First-principles data

DFT-HSE06 predicts that TiCoGe2Si2 [R3m] has a DOS within ~0.2 eV of EF of 0.245 states/eV per atom. WC predicts that SrLiZn [P4/nmm] (in the unit cell of SrMgZn) has a DOS within ~0.2 eV of EF of 0.827 states/eV per atom. SG4 gives Pd2Ga3 [P-3m1] a DOS within ~0.2 eV of EF of 0.289 states/eV per atom. DFT-HSE06 predicts that WNb6Pd [I4/mmm] has a DOS within ~0.2 eV of EF of 0.553 states/eV per atom, a Hill shear modulus of 67.89 GPa, a VRH Young's modulus of 183.5 GPa, a second-order elastic constant C11 of 306.0 GPa, a second-order elastic constant C12 of 167.6 GPa and a second-order elastic constant C13 of 155.5 GPa.